First-principles data

## CsRbZn$_2$P$_2$ (11$\bar{2}$0) (space group P$\bar{3}$m1, trigonal), 8.1-Å-thick slab
r2SCAN+D3(BJ)-ATM results
VBM depth below vacuum: 3.45 eV

## KMgSbCl6 (space group P312), (11-20) surface, 10.0 Å film
r2SCAN+D3(BJ) results
VBM depth below vacuum: 7.22 eV

## KCd$_2$Zn$_2$As$_3$ (11$\bar{2}$0) (space group R$\bar{3}$m, rhombohedral), 10.5-Å-thick slab
SG4 results
VBM depth below vacuum: 3.89 eV

## Na$_2$MgSnSe$_4$ (100) (space group I$\bar{4}$, tetragonal), 10.3-Å-thick slab
HISS results
VBM depth below vacuum: 6.83 eV